- Zn<sub>6</sub>HgCdS<sub>8</sub> (No. 156), shear strain of +2.25% between the [11-20] and [1-100] directions: DFT-PBEsol mean distance to the nearest neighbour 2.351 Å, shortest distance from Cd to its first shell of neighbours 2.470 Å, longest distance from Cd to its first shell of neighbours 2.493 Å
- Ga2PSb (R3m), on the lattice of Ga2PAs: DFT-PBE mean distance to the nearest neighbour 2.370 Å, mean distance from the Sb site to its 4 nearest neighbours 2.523 Å
- Co6HfZr2Si6 (C2/m), +1.6% biaxial strain in the (001) plane, other dimensions held: DFT-r2SCAN mean distance to the nearest neighbour 2.365 Å, shortest distance from Zr to its first shell of neighbours 2.878 Å, longest distance from Zr to its first shell of neighbours 3.084 Å
- LuSc3Ga2Al2O12 (R3), +2.4% uniaxial strain along [0001], other dimensions held: DFT-PBE mean distance to the nearest neighbour 1.966 Å, shortest distance from Al to its first shell of neighbours 1.882 Å, longest distance from Al to its first shell of neighbours 2.045 Å